| Formula | Symmetry | Method | Result |
|---|---|---|---|
| orthorhombic silver(I) selenide | Pnma | DFT (PBEsol) | shear modulus (Hill average) 17.39 GPa; Young's modulus (Hill average) 48.67 GPa; energy relative to the P212121 structure 9.32 meV/atom; Poisson's ratio (Hill average) 0.400; longitudinal speed of sound in a polycrystal 3.518 km/s; transverse speed of sound in a polycrystal 1.438 km/s |
| tetragonal Sc4YN5 | I4/m | DFT (PBEsol) | shear modulus (Hill average) 152.1 GPa; Young's modulus (Hill average) 364.0 GPa; elastic constant C11 404.9 GPa; elastic constant C12 99.52 GPa; elastic constant C13 99.13 GPa; elastic constant C33 395.6 GPa |
| trigonal CaAlGeH | P3m1 | DFT (PBEsol) | shear modulus (Hill average) 40.70 GPa; Young's modulus (Hill average) 97.87 GPa; elastic constant C11 149.6 GPa; elastic constant C12 47.09 GPa; elastic constant C13 24.85 GPa |
| monoclinic Cd2HgZnSe4 | Cm | DFT (PBEsol) | shear modulus (Hill average) 17.38 GPa; Young's modulus (Hill average) 47.12 GPa; Poisson's ratio (Hill average) 0.356; longitudinal speed of sound in a polycrystal 3.519 km/s; transverse speed of sound in a polycrystal 1.666 km/s; elastic Debye temperature 186.6 K |
| monoclinic MgAs2P2 | P2_1/c | PET-MAD-S 1.6+D3(BJ) (machine-learned potential) | shear modulus (Hill average) 36.37 GPa; Young's modulus (Hill average) 93.82 GPa; highest zone-centre vibration of the computed cell 413.3 cm⁻¹; energy of mixing from MgP4 and MgAs4 in the P21/c structure 27.13 meV/atom; Poisson's ratio (Hill average) 0.290; longitudinal speed of sound in a polycrystal 5.738 km/s |
| NaAg2TlCl6 | R3 | WC | shear modulus (Hill average) 6.50 GPa; Young's modulus (Hill average) 18.24 GPa; elastic constant C11 45.35 GPa; elastic constant C12 33.46 GPa; elastic constant C13 25.33 GPa |
| trigonal Ga2AlBSb4 | P3m1 | PET-OMat-S (machine-learned potential) | shear modulus (Hill average) 29.88 GPa; Young's modulus (Hill average) 75.20 GPa; elastic constant C11 89.93 GPa; elastic constant C12 32.93 GPa; elastic constant C13 26.20 GPa; elastic constant C33 117.8 GPa |
| orthorhombic Ir6Cd3AlGa2 | Cmmm | PET-OMat-S (machine-learned potential) | shear modulus (Hill average) 79.80 GPa; Young's modulus (Hill average) 208.8 GPa; highest zone-centre vibration of the computed cell 322.9 cm⁻¹; energy of mixing from Ir2CdAl and Ir2CdGa in the P4/mmm structure 0.719 meV/atom; Poisson's ratio (Hill average) 0.308; longitudinal speed of sound in a polycrystal 4.424 km/s |
| MgCd4ZnO6 | Pm | SevenNet-l3i5 (machine-learned potential) | shear modulus (Hill average) 18.29 GPa; Young's modulus (Hill average) 50.97 GPa; highest zone-centre vibration of the computed cell 576.4 cm⁻¹; energy of mixing from Mg5ZnO6 and Cd5ZnO6 in the P-4m2 structure 12.25 meV/atom; Poisson's ratio (Hill average) 0.394; longitudinal speed of sound in a polycrystal 4.721 km/s |
| Mo2WRh5 | Amm2 | MACE-MPA-0 (machine-learned potential) | shear modulus (Hill average) 137.5 GPa; Young's modulus (Hill average) 356.4 GPa; highest zone-centre vibration of the computed cell 220.4 cm⁻¹; energy of mixing from Mo3Rh5 and W3Rh5 in the Amm2 structure -2.940 meV/atom; Poisson's ratio (Hill average) 0.296; longitudinal speed of sound in a polycrystal 6.112 km/s |
| BaSiF6 | Fm-3m | DFT (PBEsol) | shear modulus (Hill average) 17.52 GPa; Young's modulus (Hill average) 47.10 GPa; elastic constant C11 126.6 GPa; elastic constant C12 12.35 GPa; elastic constant C44 5.63 GPa |
| cubic Hf3As4 | I-43d | PET-OMat-S (machine-learned potential) | shear modulus (Hill average) 50.34 GPa; Young's modulus (Hill average) 132.5 GPa; elastic constant C11 198.8 GPa; elastic constant C12 80.77 GPa; elastic constant C44 45.26 GPa; Poisson's ratio (Hill average) 0.316 |